Simulation summary

We ran PBEsol with a finer k-mesh on r²SCAN+rVV10 geometries on a shorted capacitor of tetragonal (P4mm) BaTiO3 (001) on SrO-ended SrRuO3(001) and under Pd(001) (17 cation planes thick, ending in TiO2, cubic perovskite SrRuO3 and fcc Pd strained to fit the film, abrupt single-domain model, polarized away from the top interface) (remark: the same calculation in HSE06 missed its lab check; sensitive to spin; a band edge is near the Fermi level in r2SCAN+rVV10, so carriers may spill into the film) and found that its electron barrier (interface that the polarization points away from) is 0.37 eV, its electron barrier (interface that the polarization points toward) is 0.01 eV, its hole barrier (interface that the polarization points away from) is 1.45 eV and its hole barrier (interface that the polarization points toward) is 1.81 eV. We ran r²SCAN+rVV10 on the band of the bend of CH bonded to two C and Hf (mixed with the C-C stretch of CH bonded to two C and Hf; the 2nd highest in wavenumber of 5 such; 4 modes per cell) at the reacting site after the step O-H* + Hf(MeCp)2Me(OMe) → O-Hf(MeCp)2(OMe)* + CH4 on (101) surface of α-cristobalite SiO2 with 4.9 Q³ silanols/nm² (1.6 nm² cell) (remark: such values missed their lab check in r2SCAN+rVV10; the product may have lower forms) and found that its harmonic wavenumber of the band's lowest mode is 1057 cm-1, its harmonic wavenumber of the band's highest mode is 1098 cm-1, its harmonic wavenumber (as seen by a field normal to the surface) is 1060 cm-1 and its harmonic wavenumber (as seen by a field parallel to the surface) is 1070 cm-1. We ran PBEsol on r²SCAN geometries on vacancy-assisted Nb migration in TiB2 (space group No. 191) (on Ti's site, paired with a vacancy of Ti) (remark: not checked against measurements; activation energies built on it missed their lab check) and found that its migration barrier (within the (001) plane) is 7.49 eV, its upper bound on the migration barrier (in all three dimensions) is 10.69 eV and its top of the highest hop in which the guest moves (above the lowest guest-vacancy pair) is 7.49 eV. We ran HSE06 hybrid DFT on Mn on the Si site in Si2N2O (space group No. 36) (charge 0, spin 3/2, about C1 symmetry, nucleus: N with 2 Si at 1.71 to 1.72 Å and 1 Mn at 1.82 Å, 1.82 Å from the atom with the most spin) and found that its isotropic ¹⁴N hyperfine coupling a is -5.59 MHz, its axial ¹⁴N hyperfine coupling b (A∥ = a + 2b) is -1.67 MHz, its quadrupole coupling eQVzz/h of ¹⁴N is -2.62 MHz, its field-gradient asymmetry η is 0.64, its net spin on the atom (in its Voronoi cell) is -0.005 electrons and its net s spin on the atom (in its PAW sphere) is -0.006 electrons. When a Ru atom (bonded to 4 O) of intact adsorbed RuO4 on fully H-covered Si(110) (one terminal H per top Si) (coverage 0.80 per nm²) is calculated with r²SCAN on r²SCAN+rVV10 geometries (remark: at best metastable, as a reacted form is lower; a bond of the surface opens), the Bader charge of Ru (ground state) is 1.88 e. We ran HSE06 hybrid DFT on Cl on N's site beside Cl on N's site in free-standing monolayer h-BN (remark: the same atoms are lower as another defect; the conduction band edge is a weakly bound state; such values missed their lab check) and found that its transition level below conduction band (0/-1) is 0.99 eV. When F on the O site neighboring F on the O site in m-ZrO2 (charge +1, spin 1/2, on the O site with 3 Zr at a mean 2.09 Å and the O site with 3 Zr at a mean 2.09 Å, about C1 symmetry, nucleus: Zr with 5 O at 2.11 to 2.20 Å and 2 F at 2.21 Å, with the most spin) is calculated with PBEsol on HSE06 geometries (remark: not checked against measurements), the quadrupole coupling eQVzz/h of ⁹¹Zr is -34.6 MHz. When an In atom (neighbours O at 2.07, 2.11, 2.11, 2.21 and 2.47 Å; nearest metal In at 3.05 Å; 2.14 Å from the defect) at an O vacancy (charge +2; the missing O was bonded to 3 In; nearest metals In at 2.1 Å, In at 2.1 Å, In at 2.7 Å, Zn at 3.0 Å and In at 3.8 Å) in amorphous ternary oxide containing indium and zinc in a mole ratio of 5 to 1 is calculated with HSE06 ΔSCF on r²SCAN geometries (remark: not checked against measurements; a learned potential made the glass; without the cell's charged background, about 0.2 eV higher per unit of positive charge), the core-level In 3d binding-energy shift (relative to its element's mean in the defect-free film) is 0.65 eV. We ran RPBE//rev-vdW-DF2 on the reaction SiH2Cl2* → SiHCl2* + H* on Ni/Si-terminated NiSi(111) precovered with 1.9 Me-amd per nm² (1.54 nm² cell, Me-amd: N,N'-dimethylacetamidinate) (remark: the barrier may be too high, as the path starts above the reactants' lowest state; the layer rearranges into a higher form than its reference, and a lower one may exist; the search may have missed a lower arrangement of the layer; the saddle is mainly another motion than the bond's breaking; the clean surface's cell may differ in width) and found that its energy of the transition state less that on the clean surface, both relative to the gas is -0.28 eV. When an O atom (neighbours Zn at 1.89 Å (which has 3 O), Zn at 1.96 Å (4 O), Zn at 2.00 Å (4 O), Zn at 2.05 Å (4 O); 3.11 Å from the defect) at an O vacancy (charge 0; the missing O was bonded to 2 In and 2 Zn; nearest metals In at 1.5 Å, Zn at 1.9 Å, Zn at 2.4 Å, In at 2.5 Å and Zn at 2.9 Å) in amorphous ternary oxide containing indium and zinc in a mole ratio of 1 to 2 (1 eV broadening, energy scale calibrated to ZnO's measured peak) is calculated with r²SCAN with half a core hole (remark: such values missed their lab check; a learned potential made the glass; includes a lasting rearrangement of the glass), the onset of the O K-edge absorption (where the cross-section reaches 0.25 Mb) is 531.89 eV, the centroid of the O K-edge absorption (over 528 to 548 eV) is 538.95 eV, the peak energy of the O K-edge absorption (1st of 2 peaks) is 537.0 eV and the peak energy of the O K-edge absorption (2nd of 2 peaks) is 542.1 eV. We ran r²SCAN with semicore states on an In atom (bonded to 5 O at 2.09 to 2.22 Å) in amorphous InGaZnO_x (In/Ga/Zn molar ratio 2/1/3) (defect-free, quenched sample 6) (remark: such values missed their lab check, which had only other elements; a learned potential made the glass; the sign means little, as η is near 1) and found that its quadrupole coupling C_Q of ¹¹⁵In is 253 MHz. We ran PBE0-D3(BJ)//ωB97X-D3(BJ) on the vapor-phase exchange reaction of VOCl3 with SiH3N(CH3)2 yielding VO(N(CH3)2)Cl2 + SiH3Cl (remark: not checked against measurements) and found that its activation enthalpy at 298 K (from separated reactants, singlet path) is 15.0 kJ/mol. When the gas-phase dissociative ionization e⁻ + BCpMe2 → BMe2 + Cp⁺ + 2 e⁻ is calculated with B2GP-PLYP-D3(BJ)//ωB97X-D3(BJ) (remark: not checked against measurements), the thermochemical threshold energy at 0 K is 11.83 eV. We ran r²SCAN + a Boltzmann size-effect model on Nb5B6 (space group No. 65) ((101) top surface, current in that plane and perpendicular to [10-1], single crystal with fully diffuse surfaces, with the a axis shorter than b) (remark: not checked against measurements; its bulk resistivity comes from a calculation that missed its lab check) and found that its square-wire resistivity at 295 K (5 nm wide) is 33.0 μΩ cm, its square-wire resistivity at 295 K (10 nm wide) is 22.6 μΩ cm and its square-wire resistivity at 295 K (20 nm wide) is 17.2 μΩ cm. We ran r²SCAN+rVV10//rev-vdW-DF2 on SiCl2N(CH3)2* dissociation into SiClN(CH3)2* + Cl* on ScSi(010) (Sc/Si termination, c < a < b setting) (remark: not checked against measurements) and found that its reaction energy (each species adsorbed separately) is -0.61 eV. When the reaction Rh(MeCp)(chd)* → Rh(MeCp)* + chd* on Rh(111) precovered with 10.2 H per nm² (1.57 nm² cell, chd: 1,3-cyclohexadiene) is calculated with rev-vdW-DF2 (remark: the saddle is mainly another motion than the bond's breaking), the Rh-C distance in the transition state (breaking bond) is 2.19 Å, the magnitude of the transition state's imaginary frequency (rigid slab) is 108 cm-1, the net Bader charge on the adsorbate in the transition state is 0.32 e and the zero-point correction to the forward barrier is -0.10 eV. We ran DFT-LDA on the polar Pca2₁ phase of HfO2 with 6.25 cat.% Er and compensating vacancies on 1.56% of O sites ((111) film at 0% biaxial strain, one quasi-random Hf30Er2O63 cell, uniform polarization reversal through the tetragonal structure) (remark: the same calculation in r2SCAN+rVV10 missed its lab check; real films switch at far lower fields) and found that its intrinsic coercive field from the path's steepest slope (forward) is 13.9 MV/cm and its intrinsic coercive field from the path's steepest slope (backward) is 13.8 MV/cm. When the Si2H6* + Br* → SiH3SiH2* + HBr* step on Si-terminated TaSi2(10-12) bearing a Br precoverage of 7.9 atoms per nm² (1.53 nm² cell) is calculated with rev-vdW-DF2 (remark: the layer has a lower arrangement that the search missed; the barrier may be too high, as the path starts above the reactants' lowest state; the surface itself rearranges; the layer rearranges into a higher form than its reference, and a lower one may exist; may include a further rebuilding of the surface), the Si-H distance in the transition state (breaking bond) is 1.71 Å, the H-Br distance in the transition state (forming bond) is 2.00 Å, the magnitude of the transition state's imaginary frequency (rigid slab) is 638 cm-1, the net Bader charge on the adsorbate in the transition state is -0.39 e and the zero-point correction to the forward barrier is -0.07 eV. We ran HSE06 hybrid DFT on Mg on the Si site neighboring O at an interstitial site in 4H-SiC (4H polytype, charge -1, spin 1/2, on the quasi-cubic site of Si, about Cs symmetry, nucleus: Si with 4 C at 1.85 to 1.89 Å, 4.46 Å from the atom with the most spin, mean of 2 alike) and found that its net spin on the atom (in its Voronoi cell) is 0.008 electrons, its net s spin on the atom (in its PAW sphere) is 0.001 electrons, its net p spin on the atom (in its PAW sphere) is 0.004 electrons and its net d spin on the atom (in its PAW sphere) is 0.001 electrons. We ran harmonic transition-state theory on r²SCAN+rVV10//rev-vdW-DF2 on the reaction MoH2Cp2* + O* → MoH2(Cp)* + cyclo[CH(O)CHCHCHCH]* on Mo(110) (remark: the same calculation in rev-vdW-DF2 missed its lab check on barriers; an adsorbate's ring lies on the surface, and has nearly left its metal) and found that its log10 of the forward rate constant in s⁻¹ (200 °C, per site at unit coverages) is -15.8, its log10 of the forward rate constant in s⁻¹ (300 °C, per site at unit coverages) is -10.7 and its log10 of the forward rate constant in s⁻¹ (400 °C, per site at unit coverages) is -7.2. When single Zr atom on freestanding pristine monolayer 1T-PtS2 is calculated with HSE06+rVV10 on r²SCAN+rVV10 geometries (remark: the same calculation in r2SCAN+rVV10 missed its lab check; may not be converged), the energy relative to the free atom (at the transition state for passing through) is -5.36 eV. When H interstitial in amorphous In-Sn-O (In:Sn = 9:1) (18 sampled sites that can trap electrons, Fermi level at the conduction band minimum) is calculated with DD-PBE0 (remark: a learned potential made the glass; not checked against measurements), the share of sites whose stable charge is +1 is 100 %. When a ferroelectric o-phase (Pca21) Hf0.5Zr0.5O2 (001) layer between two grounded Re (0001) contacts (8 cation planes thick, ordered alloy, hcp Re strained to fit the film, abrupt single-domain model, polarization counted from cubic fluorite) is calculated with PBEsol on r²SCAN+rVV10 geometries (remark: the same calculation in r2SCAN+rVV10 missed its lab check; the electrode is strained by up to 5.5%; includes any change in the interface's bonding), the change in the electron barrier on polarization switching (pointing away from the electrode minus toward it) is -0.87 eV. When a surface Al atom (bonded to 3 Al, and to O, C and W of the adsorbate; 0.9 Å above the adsorbate-free surface's top heavy atom) beside reacted W(CO)6 (split into C6O5W (on Al) and O (on Al)) on bare Al(111) (coverage 0.91 per nm²) is calculated with PBEsol ΔSCF on r²SCAN+rVV10 geometries (remark: its lab check passed, but had no case like this; other products may be lower), the core-level Al 2p3/2 binding energy (from the Fermi level, calibrated to one measured line) is 72.97 eV and the core-level Al 2p3/2 binding-energy shift (relative to the substrate's own line) is 0.33 eV.